DFT results

orthorhombic antipolar HfO<sub>2</sub> (space group No. 61, Pbca) containing carbon on 12.5% of its cation sites, zero stress, one Hf<sub>28</sub>C<sub>4</sub>O<sub>64</sub> special quasirandom structure (SQS)
functional: r²SCAN+rVV10
mean Bader charge on C atoms: 2.36 e
mean Bader charge on Hf atoms: 2.72 e
mean Bader charge on O atoms: -1.34 e

C-doped Pbcn Hf<sub>0.5</sub>Zr<sub>0.5</sub>O<sub>2</sub> (6.25 cat.% C), zero stress, one Hf<sub>15</sub>Zr<sub>15</sub>C<sub>2</sub>O<sub>64</sub> special quasirandom structure (SQS)
functional: r²SCAN+rVV10
mean Bader charge on C atoms: 2.36 e
mean Bader charge on Hf atoms: 2.72 e
mean Bader charge on Zr atoms: 2.69 e
mean Bader charge on O atoms: -1.34 e

C-doped monoclinic HfO<sub>2</sub> (P21/c) with 3.12% of cation sites substituted, zero stress, one Hf<sub>31</sub>CO<sub>64</sub> special quasirandom structure (SQS)
functional: r²SCAN+rVV10
mean Bader charge on C atoms: 2.39 e
mean Bader charge on Hf atoms: 2.72 e
mean Bader charge on O atoms: -1.36 e

C-doped tetragonal ZrO<sub>2</sub> (P42/nmc) with 3.12% of the cation sites substituted, zero stress, one Zr<sub>31</sub>CO<sub>64</sub> special quasirandom structure (SQS)
functional: r²SCAN+rVV10
mean Bader charge on C atoms: 2.36 e
mean Bader charge on Zr atoms: 2.70 e
mean Bader charge on O atoms: -1.34 e

amorphous W2C, without spin
functional: DFT (r2SCAN)
remark: a learned potential made the glass
average Bader charge of C: -1.60 e
average Bader charge of W: 0.80 e